{"formula": "trigonal ZrS2(0001) with a cubic Cu(111) overlayer", "xc": "r2SCAN+rVV10", "shortest distance across [Å]": 2.25, "interface dipole [eV]": -0.339}